First-principles data

SnTiPbBaO6 (Pm)
functional: HSE
remark: doubtful: it includes the strain energy of another functional's geometry
enthalpy of mixing ΔH_mix from the Pmm2 end members BaPbTi2O6 and BaPbSn2O6: 3.677 meV/atom